Simulation summary

Fe2Ni5Pt2 intermetallic (#12) was studied in r2SCAN, where its magnetic polarization J equals 1.13 T and its electron spin polarisation at ε_F equals -61 %.
Within r2SCAN, Ba2Ag2Al (C2/c) is found to have an energy width ΔE of the hyperbolic window of 0.00 eV and a mean imaginary dielectric constant ε₂ due to interband transitions at wavelengths of 800 to 2500 nm of 37.